Calculated properties

InAlO3 (R3m), at 12 GPa; DFT-LDA; calculated smallest direct gap 3.064 eV
ordered Sc0.5Al0.25Ga0.25N (C2/m), -1.2% (001) biaxial strain; r2SCAN meta-GGA; calculated smallest direct gap 2.096 eV
K2CaSn2S4 (C2/m), +3.6% biaxial strain in the (100) plane; GGA-PBEsol; calculated smallest direct gap 1.096 eV
Mo3S2Se3Te (Cm); GW (G₀W₀@r2SCAN); calculated smallest direct gap 1.618 eV
TiAuIn (F-43m), +1% (001) biaxial strain; r2SCAN meta-GGA; calculated smallest direct gap 0.862 eV
MgNbVO2F8 (Cm), +2.4% [100] uniaxial strain; DD-PBE0; calculated smallest direct gap 7.659 eV
ordered Ga0.75Al0.25P0.25As0.75 (P3m1), +2% biaxial strain parallel to (0001), zero out-of-plane strain; PBE0; calculated smallest direct gap 2.047 eV
Na2CaGeCl6 (R3); TASK; calculated smallest direct gap 5.131 eV